Simulation summary

r2SCAN+rVV10 run on amorphous SiO2, one NO molecule, at one cell's bottleneck, in a ring of 9 Si and 9 O atoms, centred 2.25 Å from the nearest atom of the undisturbed glass, closest contact O to O 2.51 Å, at the transition state (remark: a learned potential made the glass; the search can miss sites where the gas takes an electron or reacts) finished: net AIM charge on the molecule = -0.02 e, ratio of the molecule's spin magnetic moment to its gas-phase value = 0.97, separation of the bonded atoms in the molecule = 1.165 Å, largest shift in position of a host atom = 0.31 Å, strain energy of the glass network = 0.31 eV
r2SCAN+rVV10 run on low-k organosilicate glass (SiCOH) with a 2:3 CH3:Si ratio (Si₂₇C₁₈O₄₅H₅₄ supercell), one N2 molecule, static structure, most stable location in one simulation box, center-to-nearest-atom distance in undisturbed glass: 3.1 Å, shortest contact: N···H 2.91 Å (remark: the glass is a bond-switching model) finished: net AIM charge on the molecule = 0.00 e, separation of the bonded atoms in the molecule = 1.112 Å, largest shift in position of a host atom = 0.16 Å, strain energy of the glass network = 0.00 eV